## zircon-type ScVO<sub>4</sub>(110) slab (I4<sub>1</sub>/amd), 9.6 Å slab
vdW-DF3-opt2 results
remark: doubtful: it includes the strain energy of another functional's geometry
surface energy per unit area: 0.9 J/m2

## CdZn3STe3 (Pm)
r²SCAN results
lattice parameter a: 7.002 Å
length of lattice vector b: 4.284 Å
cell parameter along the c axis: 7.385 Å

## Ni<sub>2</sub>AgIn<sub>2</sub>(0001) slab (P-3m1), 10.4 Å slab
r2SCAN+rVV10 results
remark: doubtful: it includes the strain energy of another functional's geometry
surface energy per unit area: 1.4 J/m2

## TaPtS<sub>2</sub>Se<sub>2</sub> (P3m1)
r2SCAN+rVV10 results
mean density of states in a window of roughly ±0.4 eV centred on E<sub>F</sub>: 0.293 states/eV per atom

## BaMoF6 (R-3m), (11-20) surface, 7.5 Å film
r²SCAN results
average nearest-neighbor distance: 2.051 Å
distance between the top and bottom atomic planes of the slab: 6.442 Å
minimum nearest-neighbour distance: 1.905 Å

## stibnite Sb<sub>2</sub>S<sub>3</sub>, In on the Sb site (In<sub>Sb</sub>) (5-fold site), 1 in every 16 substituted
vdW-DF-cx results
remark: doubtful: it includes the strain energy of another functional's geometry
substitution energy E<sub>sub</sub>: -0.3 eV

## TaWS2Te2 (P-6m2)
vdW-DF2 results
mean density of states in a window of roughly ±0.4 eV centred on E<sub>F</sub>: 0.673 states/eV per atom

## Pd<sub>2</sub>PtGe<sub>2</sub>(010) slab (Cmc2<sub>1</sub>), 13.6 Å slab
r²SCAN results
average nearest-neighbor distance: 2.470 Å
distance between the top and bottom atomic planes of the slab: 12.80 Å
minimum nearest-neighbour distance: 2.408 Å